A sheet of AlCl3 (C2/m) (2 layers) was studied in optB88-vdW, where its calculated band gap equals 5.25 eV.
A (100)-oriented surface of rutile SnO2 (P42/mnm) (slab thickness = 11.9 Å) was studied in HSE06@PBE, where its calculated band gap equals 2.90 eV. Experiment gives bulk SnO2 (rutile, P42/mnm) a band gap of 3.5 eV.
Within PBE, W2MoSi4Ge2 (C2) is found to have an energy of mixing from W2MoSi6 and W2MoGe6 in the C222 structure of 35.83 meV/atom.
Rb4MoSe3S (R3m) was studied in PET-OMat-S (machine-learned potential), where its volume equals 37.4 Å³/atom.
Al(Si) (site 2 of 3) in Ge3Si3N8 (Pm) (1/6 substitution) was studied in PBE (remark: doubtful), where its net spin moment of the cell equals 0.499 μB and its largest spin moment on one atom equals 0.205 μB.
Within r2SCAN, Ta(W) in WMo3N4 (P-3m1) (1/4 substitution) is found to have a density of states within about 0.4 eV of the Fermi level of 0.351 states/eV per atom.
Within r2SCAN, N(O) (next to 1 Cr and 2 Nb) in CrNbO4 (I-4m2) (with 12.5% nitrogen) is found to have a density of states within about 0.4 eV of the Fermi level of 0.283 states/eV per atom, a spin polarisation near the Fermi level of 99.99 %, a net spin moment of the cell of 5 μB and a largest spin moment on one atom of 2.544 μB.
A (11-20)-oriented surface of trigonal LiNbO3 (slab thickness = 10.4 Å) was studied in PBE, where its mean distance to the nearest neighbour equals 1.884 Å, its distance between the film's outermost nuclei equals 9.797 Å and its shortest distance between two atoms equals 1.777 Å.
Ba3TaNbO8 (R3m) was studied in PBEsol, where its formation energy equals -2.99 eV/atom.
A film with its surfaces parallel to the (11-20) planes of BaSi2 (thickness ≈ 10 Å, Ca substituted for the outermost Ba) was studied in PBEsol, where its work function equals 3.96 eV.
A (101)-oriented surface of KFe2As2 (I4/mmm) (slab thickness = 3.6 Å) was studied in PBE, where its surface energy equals 0.79 J/m2.
Within PBE, Ga(Li) in Li (P-3m1) (1/72 substitution) (remark: doubtful: it includes the strain energy of another functional's geometry) is found to have a substitution energy of -0.80 eV.